DFT results

When NiAs-type RhBi (#194) is calculated with linear response in PBEsol, with spin-orbit coupling, the electron-phonon coupling λ, with spin-orbit coupling is 0.90.